First-principles data

Within PBE, Al3GaO6 in No. 146 is found to have a CBM effective mass of 0.37 m_e.
AlAs2B3N2 in No. 25 was studied in r2SCAN, where its CBM effective mass equals 0.52 m_e.